Computed values

According to r2SCAN+rVV10, ScB5N6 (Amm2, #38) (on the lattice of AlB5N6) has a calculated band gap of 1.00 eV.
At the DFT (LDA) level, YGaAlN3 (P3m1, #156) shows a calculated band gap of 1.74 eV.